Simulation summary

| Compound | Space group | System | Functional | ion-clamped dielectric constant within the independent-particle approximation (IPA) |
|---|---|---|---|---|
| monoclinic LuSb3F12 | No. 8 | gap: HSE06, wavelength: 589, thickness: 500 | r2SCAN+D3 with independent particles and HSE06's gap | 2.80 |
| beta-P4S5 | - | gap: HSE06, wavelength: 589, thickness: 500 | r2SCAN+D4 with independent particles and HSE06's gap | 6.03 |
| tetragonal KLi3S2 | No. 129 | gap: HSE06, wavelength: 589, thickness: 500 | r2SCAN+rVV10 with independent particles and HSE06's gap | 3.66 |
| rhombohedral RbLiLu2S4 | No. 166 | gap: HSE06, wavelength: 589, thickness: 500 | r2SCAN+rVV10 with independent particles and HSE06's gap | 5.07 |
| Ca4BiBr5 | C2/m | gap: HSE06, wavelength: 589, thickness: 500 | r2SCAN+rVV10 with independent particles and HSE06's gap | 4.30 |
| LiTaNi2Sb2 | I-42d | gap: HSE06, wavelength: 589, thickness: 500 | r2SCAN with independent particles and HSE06's gap | 18.11 |
| LiReO4 | P3121 | gap: HSE06, wavelength: 589, thickness: 500 | r2SCAN with independent particles and HSE06's gap | 3.10 |
| Rb2PdS6 | P42/m | gap: HSE06, wavelength: 589, thickness: 500 | r2SCAN+rVV10 with independent particles and HSE06's gap | 5.47 |
| monoclinic YTeI | No. 12 | gap: HSE06, wavelength: 589, thickness: 500 | r2SCAN+D4 with independent particles and HSE06's gap | 6.11 |
| rhombohedral MgSiF6 | No. 148 | gap: HSE06, wavelength: 157, thickness: 500 | r2SCAN with independent particles and HSE06's gap | 1.85 |
| Na2MgF4 | Pbam | gap: HSE06, wavelength: 589, thickness: 500 | r2SCAN with independent particles and HSE06's gap | 1.80 |
| rhombohedral AlSiTe3 | No. 148 | gap: HSE06, wavelength: 589, thickness: 500 | r2SCAN+rVV10 with independent particles and HSE06's gap | 9.92 |
| orthorhombic MnHfF6 | No. 31 | gap: HSE06, wavelength: 589, thickness: 500 | r2SCAN+U with independent particles and HSE06's gap | 2.58 |
| orthorhombic Y2Te3 | No. 62 | gap: HSE06, wavelength: 589, thickness: 500 | r2SCAN+rVV10 with independent particles and HSE06's gap | 10.71 |
| CdSnSeBr2 | Cmcm | gap: G0W0, wavelength: 589, thickness: 500 | r2SCAN+rVV10 with independent particles and G0W0's gap | 5.76 |
| monoclinic Li4Ca3V2N6 | No. 12 | gap: HSE06, wavelength: 589, thickness: 500 | r2SCAN+rVV10 with independent particles and HSE06's gap | 7.02 |
| tetragonal RbInSe2 | No. 140 | gap: HSE06, wavelength: 589, thickness: 500 | r2SCAN+rVV10 with independent particles and HSE06's gap | 5.37 |
| C8N4S8 | P-1 | gap: HSE06, wavelength: 589, thickness: 500 | r2SCAN+D4 with independent particles and HSE06's gap | 6.36 |
| monoclinic ZrIBr | No. 11 | gap: HSE06, wavelength: 589, thickness: 500 | r2SCAN+rVV10 with independent particles and HSE06's gap | 10.80 |
| Li2CoSiO4 | I-42m | gap: HSE06, wavelength: 589, thickness: 500 | r2SCAN+U with independent particles and HSE06's gap | 2.88 |
| LiNdS2 | Pm | gap: HSE06, wavelength: 589, thickness: 500 | PBE with independent particles and HSE06's gap | 6.20 |
| trigonal AlSn2PO6 | No. 163 | gap: HSE06, wavelength: 589, thickness: 500 | r2SCAN+rVV10 with independent particles and HSE06's gap | 4.32 |
| Li3AuS2 | P42/mcm | gap: HSE06, wavelength: 1550, thickness: 500 | r2SCAN with independent particles and HSE06's gap | 5.06 |
| cubic BaSbO3 | No. 225 | gap: HSE06, wavelength: 589, thickness: 500 | r2SCAN with independent particles and HSE06's gap | 5.58 |
| RbBr3 | I4/mcm | gap: HSE06, wavelength: 589, thickness: 500 | r2SCAN+rVV10 with independent particles and HSE06's gap | 5.01 |
| cubic ZnSc2S4 | No. 227 | gap: HSE06, wavelength: 589, thickness: 500 | r2SCAN+rVV10 with independent particles and HSE06's gap | 6.51 |
| Y2Cu2SeS3 | P-1 | gap: HSE06, wavelength: 589, thickness: 500 | r2SCAN+D4 with independent particles and HSE06's gap | 8.14 |
| SrCa2H4Te | P4/mmm | gap: HSE06, wavelength: 589, thickness: 500 | r2SCAN with independent particles and HSE06's gap | 4.89 |
| monoclinic CuFeCl4 | No. 15 | gap: HSE06, wavelength: 589, thickness: 500 | r2SCAN+U with independent particles and HSE06's gap | 4.75 |
| BaPb(CO3)2 | Pm | gap: HSE06, wavelength: 589, thickness: 500 | r2SCAN+rVV10 with independent particles and HSE06's gap | 3.37 |
| Li2WO4 | Fd-3m | gap: HSE06, wavelength: 589, thickness: 500 | r2SCAN with independent particles and HSE06's gap | 3.70 |
| orthorhombic RbInH2 | No. 63 | gap: HSE06, wavelength: 589, thickness: 500 | r2SCAN with independent particles and HSE06's gap | 5.37 |